GaAl5As5Sb (P3m1, #156) by r2SCAN+rVV10 => theoretical widest DOS gap near the Fermi level E_F 0.610 eV, theoretical E_LUMO − E_HOMO 0.610 eV